Simulation summary

Crystal & Symmetry & Theory & Result \\
\hline
Ba$_{4}$InO & Cmcm, no. 63 & r2SCAN+rVV10 & ρ 5.16 g/cm3; energy above the convex hull of competing phases 27 meV per atom; energy of cohesion 3.57 eV/atom; density of states at the Fermi level 0.20 per eV per atom \\
MgGeAs2 & Pna21 & HSE06 & enthalpy of formation -0.33 eV/atom \\